Calculated properties

Crystal & Symmetry & System & Theory & Maximum host-atom displacement Δr_max [angstrom] \\
\hline
CaTl₃ & Pm-3m & neutral interstitial boron, simulation box of 32 atoms & r²SCAN & 0.233 \\